Simulation summary

According to RPBE//r2SCAN+rVV10, the reaction O-TaCl4* + AlEt3 → O-TaEtCl3* + AlEt2Cl (ligand swap with a co-reactant; following O-H* + TaCl5 → O-TaCl4* + HCl; the grafted Ta is bonded to one O and one OH of the surface) on hydroxylated α-cristobalite SiO2(101) with 4.9 single silanols per nm² (lateral cell area of 1.63 nm²) (remark: not checked against measurements; a lower path may exist) has an activation energy from the adsorbed state of 0.06 eV, a ΔE_TS with reactants at infinite separation as reference of 0.18 eV, an E_b,rev referenced to the adsorbed products of 0.65 eV and an overall energy barrier including desorption (largest rise from any state to a later one) of 0.18 eV. According to RPBE//r2SCAN+rVV10, the ligand transfer F* + SOCl2 → Cl* + SOFCl, which hands Cl to a top In atom (originally bonded to 6 F) on InF3(01-12) (1.17 nm² cell) (remark: r2SCAN+rVV10 missed its lab check on barriers; the barrier may be largely the molecule's release from another site) has an activation energy from the adsorbed state of 0.40 eV, a saddle-point energy relative to the separated reactants of 0.64 eV, a reverse barrier height referenced to the adsorbed products of 0.34 eV and an overall barrier including desorption (largest rise from any state to a later one) of 0.64 eV. According to r2SCAN+rVV10, the etch step (*Ge)SiH3 → *GeH + SiH2(g) (SiH2 leaving) on Ge(111) with a monolayer of H (one on each outermost Ge atom) (1.25 nm² slab model) (remark: this method missed its lab check on barriers; a lower path may exist; no saddle was found) has a reaction barrier of 3.15 eV. At the rev-vdW-DF2//r2SCAN+rVV10 level, the etch step (*Si)3Si(OH) + H2O(g) → (*Si)2Si(OH)2 + *SiH (H2O breaking the Si-Si back bond) on Si(111), with one OH on each top Si atom (1.15 nm² cell) (remark: r2SCAN+rVV10 missed its lab check on barriers) shows an activation energy from the adsorbed state of 1.86 eV, a saddle-point energy relative to the separated-reactant asymptote of 1.05 eV and an E_a (reverse) of 1.48 eV. At the ωB97M-V//r2SCAN+rVV10 level, the etch step *Ga + *PH2 + HBr(g) → *Ga-Br + PH3(g) (HBr turning PH2 into PH3; once the site has reacted with 2 HBr) on GaP(110) at zero adsorbate coverage (A = 1.25 nm² per surface cell) (remark: not checked against measurements; a higher saddle may lie on the way; the saddle covers only a later part of the step) shows an activation energy from the adsorbed state of 0.87 eV and a saddle-point energy relative to the separated reactants of 0.44 eV. At the PBE0-D3(BJ) on r2SCAN+rVV10 geometries level, the reaction Na-O + H2 → Na-H + H-O of one molecule with one Na-O bond in a-Na2Si2O5 (at one typical 2.24 Å bond of the attacked NaO5 unit, leaving-group O attached to 1 Si and 3 Na, its other bonds at 86°, 116° and 120° to this one) (remark: barely checked against measurements; a learned potential made the glass; other bonds change too; probably about 0.2 eV too low, to judge by coupled cluster on molecules; the search is unsure in glasses with a metal; the attacked bond doesn't fully break) shows an E_act with respect to the molecule's most favorable state next to the bond of 0.80 eV. At the PBE0-D3(BJ) on r2SCAN+rVV10 geometries level, the reaction Si-CH3 + HBr → Si-Br + CH4 of one molecule with one Si-CH3 bond in low-k organosilicate glass (SiCOH) with a 1:1 CH3:Si ratio (Si22C22O33H66 supercell) (reaction at the bond whose TS lies lowest of those examined) (remark: barely checked against measurements; the glass is a bond-switching model; probably about 0.2 eV too low, to judge by coupled cluster on molecules) shows an E_act with respect to the molecule's most favorable state next to the bond of 1.38 eV. According to rev-vdW-DF2//r2SCAN+rVV10, the etch step (*N)2(*NH)SiF + COF2(g) → (*N)2SiF2 + *NH(COF) (COF2 breaking the Si-N back bond (to *NH)) on β-Si3N4(0001) with 6.0 F and 6.0 NH per nm² (1.50 nm² cell) (remark: r2SCAN+rVV10 missed its lab check on barriers) has an activation energy from the adsorbed state of 2.48 eV, a saddle-point energy relative to the separated-reactant asymptote of 2.20 eV, an E_a (reverse) of 0.54 eV and an effective activation energy E_a,eff (greatest rise from any state to any later state) of 2.48 eV. At the r2SCAN+rVV10 level, the reaction Al-O + H2O → Al-OH + H-O of one molecule with one Al-O bond in amorphous LaAlO3 (at one 1.73 Å bond picked as typical, with the attacked Al bonded to 4 O, and the leaving O to 2 Al and 2 La at angles of 84°, 118° and 131° to the bond) (remark: barely checked against measurements; a learned potential made the glass; other bonds change too; probably about 0.2 eV too low, to judge by coupled cluster on molecules; the search is unsure in glasses with a metal; includes the molecule's move from another atom, where it may react more easily; the attacked bond doesn't fully break) shows an E_act with respect to the molecule's most favorable state next to the bond of 1.47 eV. According to r2SCAN+rVV10, the etch step F2(g) → 2 F (together on a further Si), with the surface's Ge-Si and Si-F parted, and Ge-F formed (the first reaction of F2 near the Ge-Si back bond of (*Si)GeF3; once the site has reacted with 2 F2) on Si0.5Ge0.5(100)-(2×1), with one F on each dimer atom (near the site: one Si atom starts bonded to Si at 2.35, Si at 2.37, Si at 2.37, Ge at 2.38 Å, 1.22 nm² cell) (remark: this method missed its lab check on barriers; another bond may react more easily; no saddle was found; one random arrangement of the alloy) has a forward activation energy, relative to the initial state (IS) of 0.00 eV. According to rev-vdW-DF2//r2SCAN+rVV10, the reaction N2H4 → NHNH2* + H* (dissociative adsorption) on adsorbate-free Cu(100) (lateral cell area of 1.01 nm²) (remark: r2SCAN+rVV10 missed its lab check on barriers) has an activation energy from the adsorbed state of 1.06 eV, a ΔE_TS with reactants at infinite separation as reference of 0.08 eV and an energy barrier of the reverse step of 0.91 eV. According to HSE06-D3(BJ)//r2SCAN+rVV10, the reaction CH3* + H* → CH4(g) (recombinative desorption) at two bonded surface atoms (In-CH3 and As-H) on GaAs (110) surface, otherwise clean (lateral cell area of 1.35 nm²) (remark: r2SCAN+rVV10 missed its lab check on barriers; a higher saddle may lie on the way) has an activation energy E_a of 1.65 eV and an E_b,rev referenced to the adsorbed products of 2.23 eV. According to rev-vdW-DF2//r2SCAN+rVV10, the ligand transfer F* + Zn(C2H5)2 → C2H5* + ZnF(C2H5), which hands C2H5 to a top Al atom (originally bonded to 2 O and 2 F) on a-Al2O3 with an areal fluorine density of 7.2×10¹⁴ cm⁻² (A = 1.11 nm² per surface cell) (remark: r2SCAN+rVV10 missed its lab check on barriers; one patch of a glass that a learned potential made; the surface is metastable, as it has a lower form) has an activation energy from the adsorbed state of 0.50 eV, a saddle-point energy relative to the separated reactants of -0.11 eV and a reverse barrier height referenced to the adsorbed products of 0.26 eV. At the rev-vdW-DF2//r2SCAN+rVV10 level, the reaction O-ZnCl* + H2O → O-Zn(OH)* + HCl (co-reactant's ligand exchange; following O-H* + ZnCl2 → O-ZnCl* + HCl; the grafted Zn is bonded to one O and one OH of the surface) on hydroxylated rutile SnO2(110) with terminal OH at 4.7 nm⁻² and bridging OH at 4.7 nm⁻² (lateral cell area of 1.29 nm²) (remark: r2SCAN+rVV10 missed its lab check on barriers; a lower path may exist; no saddle was found; other bonds change too; sensitive to the slab's thickness) shows an activation energy from the adsorbed state of 1.75 eV. According to HSE06-D3(BJ)//r2SCAN+rVV10, the reaction O-H* + Si2Cl6 → O-Si(SiCl3)Cl2* + HCl (first ligand exchange; SiCl3 = trichlorosilyl) on bixbyite-structure In2O3(111) surface hydroxylated with 3.4 bridge-bonded OH per nm² (lateral cell area of 1.78 nm²) (remark: r2SCAN+rVV10 missed its lab check on barriers; a more strongly bound state lies off this path; other bonds change too) has an activation energy from the adsorbed state of 0.43 eV. According to RPBE//r2SCAN+rVV10, the ligand transfer F* + SiF2Cl2 → Cl* + SiF3Cl, which hands Cl to a top La atom (originally bonded to 9 F) on LaF3(0001) slab (A = 1.33 nm² per surface cell) (remark: r2SCAN+rVV10 missed its lab check on barriers; a higher saddle may lie on the way; other bonds change too) has an activation energy from the adsorbed state of 0.16 eV.